Calculated properties

According to r²SCAN, Pd₂Te₃ (Pmmn) has a r2SCAN gap without the coupling of 0.32 eV.
According to r²SCAN, Cs₃RbNa₂As₂ (P3m1) has a r2SCAN gap without the coupling of 0.68 eV.